[optB88-vdW//rev-vdW-DF2] ZrBr adsorbed on Al-terminated D023-ZrAl3(110) (remark: the same calculation in rev-vdW-DF2 missed its lab check): E_form (ref. Zr(s), HBr(g), H2(g)) = -2.19 eV